We ran r²SCAN on Ba₂Ag₄Sn₅ (Immm, orthorhombic) and found that its CIELAB lightness is 82, its CIELAB red-green coordinate a* is 1, its colour coordinate b* is 2 and its CIELAB chroma C* is 2.
When Lu₂ReC₂ (Pnma, orthorhombic) is calculated with r²SCAN, the CIELAB lightness is 71, the CIELAB red-green coordinate a* is 2, the colour coordinate b* is -2 and the CIELAB chroma C* is 3.
When PdAg₂ (I4/mmm, tetragonal) is calculated with r²SCAN, the CIELAB lightness is 81, the CIELAB red-green coordinate a* is -2, the colour coordinate b* is 6 and the CIELAB chroma C* is 6.
We ran r²SCAN on CaIn3Sn2 (Cmmm) and found that its CIELAB lightness is 93, its CIELAB red-green coordinate a* is 0.00, its colour coordinate b* is 1 and its CIELAB chroma C* is 1.
When PdCu5Ge2 (Pbam) is calculated with r²SCAN, the CIELAB lightness is 85, the CIELAB red-green coordinate a* is 1, the colour coordinate b* is 19 and the CIELAB chroma C* is 19.
We ran r²SCAN on Mo₂Al₁₃ (P-1, triclinic) and found that its CIELAB lightness is 82, its CIELAB red-green coordinate a* is -1, its colour coordinate b* is -3 and its CIELAB chroma C* is 3.
When ordered ScTe₀.₇₅Se₀.₂₅ (Cmmm, orthorhombic) is calculated with r²SCAN, the CIELAB lightness is 56, the CIELAB red-green coordinate a* is 10, the colour coordinate b* is 3 and the CIELAB chroma C* is 10.
We ran r²SCAN on CuZr₂Se₄ (Fd-3m, cubic) and found that its CIELAB lightness is 68, its CIELAB red-green coordinate a* is -1, its colour coordinate b* is 14 and its CIELAB chroma C* is 14.
We ran r²SCAN on Ti₂Cr₃Si (R-3m, rhombohedral) and found that its CIELAB lightness is 82, its CIELAB red-green coordinate a* is -2, its colour coordinate b* is 5 and its CIELAB chroma C* is 5.
We ran r2SCAN+rVV10 on Ag3Sc3TiTe8 (R-3m) and found that its CIELAB lightness is 65, its CIELAB red-green coordinate a* is 2, its colour coordinate b* is -3 and its CIELAB chroma C* is 4.
When SrAg₆Si₂ (P4/mmm, tetragonal) is calculated with r²SCAN, the CIELAB lightness is 81, the CIELAB red-green coordinate a* is -1, the colour coordinate b* is 4 and the CIELAB chroma C* is 4.
We ran r²SCAN on La₃Ir₂Si₃ (Cmcm, orthorhombic) and found that its CIELAB lightness is 75, its CIELAB red-green coordinate a* is -2, its colour coordinate b* is 1 and its CIELAB chroma C* is 2.
When Zr₂Ni₂Bi (P4/mbm, tetragonal) is calculated with r²SCAN, the CIELAB lightness is 78, the CIELAB red-green coordinate a* is 2, the colour coordinate b* is -2 and the CIELAB chroma C* is 3.
When CaPdSi₃ (I4mm, tetragonal) is calculated with r²SCAN, the CIELAB lightness is 74, the CIELAB red-green coordinate a* is 3, the colour coordinate b* is -6 and the CIELAB chroma C* is 7.
When Ru₄Al₃Si (P4/mmm, tetragonal) is calculated with r²SCAN, the CIELAB lightness is 58, the CIELAB red-green coordinate a* is 6, the colour coordinate b* is -14 and the CIELAB chroma C* is 15.
When Sn₆PTe₃S₂ (C2/m, monoclinic) is calculated with r2SCAN+rVV10, the CIELAB lightness is 86, the CIELAB red-green coordinate a* is 0.00, the colour coordinate b* is 1 and the CIELAB chroma C* is 1.
We ran r²SCAN on MgSn (Amm2) and found that its CIELAB lightness is 91, its CIELAB red-green coordinate a* is 2, its colour coordinate b* is 3 and its CIELAB chroma C* is 4.
We ran r²SCAN on VCr2Ir3 (Cmmm) and found that its CIELAB lightness is 84, its CIELAB red-green coordinate a* is 0.00, its colour coordinate b* is 0.00 and its CIELAB chroma C* is 0.00.
We ran r²SCAN on PdSn (P6₃/mmc, hexagonal) and found that its CIELAB lightness is 85, its CIELAB red-green coordinate a* is -5, its colour coordinate b* is 6 and its CIELAB chroma C* is 7.
When Sr₂Pd₆BiSb (C2/m, monoclinic) is calculated with r²SCAN, the CIELAB lightness is 77, the CIELAB red-green coordinate a* is 1, the colour coordinate b* is 1 and the CIELAB chroma C* is 1.
When Ir₄Zn₂SnGe (P4/mmm, tetragonal) is calculated with r²SCAN, the CIELAB lightness is 74, the CIELAB red-green coordinate a* is 2, the colour coordinate b* is 4 and the CIELAB chroma C* is 4.
When Y₂ScPt₇P₃ (I-4m2, tetragonal) is calculated with r²SCAN, the CIELAB lightness is 77, the CIELAB red-green coordinate a* is -2, the colour coordinate b* is 4 and the CIELAB chroma C* is 5.
We ran r²SCAN on ErWC₂ (Pnma, orthorhombic) and found that its CIELAB lightness is 74, its CIELAB red-green coordinate a* is 0.00, its colour coordinate b* is 4 and its CIELAB chroma C* is 4.
When Ti₂Co₃Ge₂ (R3m, rhombohedral) is calculated with r²SCAN, the CIELAB lightness is 78, the CIELAB red-green coordinate a* is -1, the colour coordinate b* is -1 and the CIELAB chroma C* is 2.